Task: estimate the HSE06 result for Zn2GaPN4 (I-42m).
Answer: min[E_CB2(k) − E_CB1(k)] for k near the CBM (HSE06, up to 5 eV) 1.26 eV

Task: estimate the HSE06 result for HgSe (No. 62) (carriers: electrons).
Answer: min[E_CB2(k) − E_CB1(k)] for k near the CBM (HSE06, up to 5 eV) 0.00 eV

Task: estimate the HSE06 result for InS (C2/m) (carriers: electrons).
Answer: min[E_CB2(k) − E_CB1(k)] for k near the CBM (HSE06, up to 5 eV) 1.51 eV

Task: estimate the HSE06 result for CuPS (No. 144) (carriers: electrons).
Answer: min[E_CB2(k) − E_CB1(k)] for k near the CBM (HSE06, up to 5 eV) 0.01 eV and limited electron m*_DOS (HSE06) 1.30 mₑ

Task: estimate the HSE06 result for In2TeS5 (Pnma) (carriers: electrons).
Answer: min[E_CB2(k) − E_CB1(k)] for k near the CBM (HSE06, up to 5 eV) 0.00 eV and limited electron m*_DOS (HSE06) 0.70 mₑ

Task: estimate the HSE06 result for GeOsS (No. 19) (carriers: electrons).
Answer: min[E_CB2(k) − E_CB1(k)] for k near the CBM (HSE06, up to 5 eV) 0.02 eV

Task: estimate the HSE06 result for HgI2Cl (No. 1).
Answer: min[E_CB2(k) − E_CB1(k)] for k near the CBM (HSE06, up to 5 eV) 0.59 eV and limited electron m*_DOS (HSE06) 0.97 mₑ

Task: estimate the HSE06 result for AlMnSi (No. 129).
Answer: min[E_CB2(k) − E_CB1(k)] for k near the CBM (HSE06, up to 5 eV) 0.64 eV

Task: estimate the HSE06 result for Bi2O5Te (No. 1) (carriers: electrons).
Answer: min[E_CB2(k) − E_CB1(k)] for k near the CBM (HSE06, up to 5 eV) 0.47 eV

Task: estimate the HSE06 result for HgB2Se2 (No. 166).
Answer: min[E_CB2(k) − E_CB1(k)] for k near the CBM (HSE06, up to 5 eV) 1.39 eV

Q: What does HSE06 give for ThTeSe2 (No. 11) (carriers: both)?
A: The min[E_CB2(k) − E_CB1(k)] for k near the CBM (HSE06, up to 5 eV) is 0.18 eV, the HSE06 hole effective mass along the lightest direction is 0.51 mₑ, the largest principal hole effective mass (HSE06) is 3.21 mₑ, the assured hole density-of-states effective mass (HSE06) is 1.61 mₑ, the Nv*K* for holes (HSE06) is 2.4 and the assured hole complexity factor calculated with the HSE06 hybrid functional is 2.4.

Task: estimate the HSE06 result for In2MgS4 (No. 166).
Answer: min[E_CB2(k) − E_CB1(k)] for k near the CBM (HSE06, up to 5 eV) 1.09 eV and limited electron m*_DOS (HSE06) 0.75 mₑ

Q: What does HSE06 give for CdNa4P2 (No. 9) (carriers: electrons)?
A: The min[E_CB2(k) − E_CB1(k)] for k near the CBM (HSE06, up to 5 eV) is 0.87 eV.

Task: estimate the HSE06 result for Zn2AgLuTe4 (No. 160).
Answer: min[E_CB2(k) − E_CB1(k)] for k near the CBM (HSE06, up to 5 eV) 1.01 eV and limited electron m*_DOS (HSE06) 1.65 mₑ

Task: estimate the HSE06 result for ordered Sb2Se0.5S2.5 (No. 31) (carriers: electrons).
Answer: min[E_CB2(k) − E_CB1(k)] for k near the CBM (HSE06, up to 5 eV) 0.00 eV and limited electron m*_DOS (HSE06) 0.91 mₑ

Task: estimate the HSE06 result for NaBeP (P63/mmc).
Answer: min[E_CB2(k) − E_CB1(k)] for k near the CBM (HSE06, up to 5 eV) 0.41 eV and limited electron m*_DOS (HSE06) 2.26 mₑ

Task: estimate the HSE06 result for PbSe (No. 141) (carriers: electrons).
Answer: min[E_CB2(k) − E_CB1(k)] for k near the CBM (HSE06, up to 5 eV) 0.07 eV

Task: estimate the HSE06 result for Zr2Se5S (Pm) (carriers: electrons).
Answer: min[E_CB2(k) − E_CB1(k)] for k near the CBM (HSE06, up to 5 eV) 0.20 eV and limited electron m*_DOS (HSE06) 0.82 mₑ

Task: estimate the HSE06 result for ZnSnO2 (Pmn21).
Answer: min[E_CB2(k) − E_CB1(k)] for k near the CBM (HSE06, up to 5 eV) 1.04 eV and limited electron m*_DOS (HSE06) 1.00 mₑ

Task: estimate the HSE06 result for ZnSi2Se (No. 160).
Answer: min[E_CB2(k) − E_CB1(k)] for k near the CBM (HSE06, up to 5 eV) 0.48 eV

Task: estimate the HSE06 result for PbSr3SeS3 (No. 221) (carriers: electrons).
Answer: min[E_CB2(k) − E_CB1(k)] for k near the CBM (HSE06, up to 5 eV) 1.45 eV

Q: What does HSE06 give for InSiPS (No. 186)?
A: The min[E_CB2(k) − E_CB1(k)] for k near the CBM (HSE06, up to 5 eV) is 0.00 eV and the limited electron m*_DOS (HSE06) is 3.02 mₑ.

Q: What does HSE06 give for InGe2Te (P-3m1) (carriers: both)?
A: The min[E_CB2(k) − E_CB1(k)] for k near the CBM (HSE06, up to 5 eV) is 0.06 eV, the HSE06 hole effective mass along the lightest direction is 0.11 mₑ, the largest principal hole effective mass (HSE06) is 0.87 mₑ, the assured hole density-of-states effective mass (HSE06) is 0.82 mₑ, the Nv*K* for holes (HSE06) is 5.4 and the assured hole complexity factor calculated with the HSE06 hybrid functional is 5.4.

Q: What does HSE06 give for As2Se3 (C2/m) (carriers: electrons)?
A: The min[E_CB2(k) − E_CB1(k)] for k near the CBM (HSE06, up to 5 eV) is 0.17 eV and the limited electron m*_DOS (HSE06) is 0.42 mₑ.